DFT results

Crystal & Space group & Method & Remark & E_form [eV/atom] \\
\hline
ScInSe3 & P21/m & HSE06 & doubtful: it includes the strain energy of another functional's geometry & -1.29 \\
Ti3MoN4 & P-6m2 & PET-OMAD-S (machine-learned potential) & - & -1.50 \\